First-principles data

formula; space group; case; theory; remark; specific surface energy [J/m2]
wurtzite CdS; P63mc; (10-10) surface, 14.3 Å film; revPBE+D3(BJ); doubtful: it includes the strain energy of another functional's geometry; 0.61
rhombohedral EuSrAsI(11-20); R3m; 8.9-Å-thick slab; DFT-PBEsol; -; 0.70
rock-salt ScBi; Fm-3m; (110) surface, 6.3 Å film; revPBE; doubtful: it includes the strain energy of another functional's geometry; 0.86
orthorhombic TiW₂(010); Cmmm; 13.5-Å-thick slab; PET-OMAD-S (machine-learned potential); -; 2.75
rhombohedral Li₂TaNbO₆(11-20); R-3; 10.4-Å-thick slab; WC; doubtful: it includes the strain energy of another functional's geometry; 1.19
RbSbF6; R-3; (11-20) surface, 11.6 Å film; DFT-r2SCAN; -; 0.12
rhombohedral BiSb(11-20); R3m; 9.0-Å-thick slab; PET-OMAD-S (machine-learned potential); -; 0.37
tetragonal TiCuAl₄(100); P4/nmm; 6.1-Å-thick slab; PET-OMAD-S (machine-learned potential); -; 1.21